DFT results

| Compound | Case | Theory | Remark | ⟨ε_s⟩ | a-axis static dielectric constant | Static dielectric tensor component ε_bb | Zero-frequency relative permittivity for E ∥ c |
|---|---|---|---|---|---|---|---|
| perovskite cell of 8 BaTiO₃ units with 7 of its titanium atoms replaced by hafnium | one SQS supercell relaxed to zero stress, P4/m symmetry, a_pc ≤ b_pc ≤ c_pc, monodomain, fixed-strain response at T = 0 K | LDA | the same calculation in r2SCAN+rVV10 missed its lab check; its symmetry isn't settled | 92.6 | 91.6 | 91.6 | 94.6 |